Calculated properties

transition-state theory on rev-vdW-DF2//r2SCAN+rVV10 run on bare molybdenum(110), reaction Ru(tmm)(CO)3 → Ru(tmm)(CO)2* + CO* (Ru(tmm)(CO)3 = tricarbonyl(trimethylenemethane)ruthenium) at a full inhibitor layer of acetic acid (bound by AcOH → C2H3O* + O* + ½ H2; 3.9 per nm²), in-plane cell area 1.54 nm², pressure of the gas 10 Pa (remark: not checked against measurements; from a constrained structure, not a true saddle; the product can fall back, so it assumes a further step that takes 1 s; with estimated vibrations) finished: log10(net TOF / s⁻¹) at 150 °C, without competing reactions = -10.5, log10(net TOF / s⁻¹) at 250 °C, without competing reactions = -10.4, log10(net TOF / s⁻¹) at 350 °C, without competing reactions = -11.2